First-principles data

At the r2SCAN+rVV10 level, monoclinic PaI3Br (C2/m, no. 12) shows a Pa-site μ_spin magnitude (incl. SOC) of 0.93 μB. At the r2SCAN+U level, monoclinic HfV2O6 (C2/m, no. 12) shows a V-site μ_spin magnitude (incl. SOC) of 0.73 μB. According to r2SCAN+U+rVV10, V2I3Br (C2/m) has a V-site μ_spin magnitude (incl. SOC) of 2.60 μB. At the r2SCAN+U level, monoclinic FeSbO2F2 (C2/c, no. 15) shows a Fe-site μ_spin magnitude (incl. SOC) of 4.03 μB.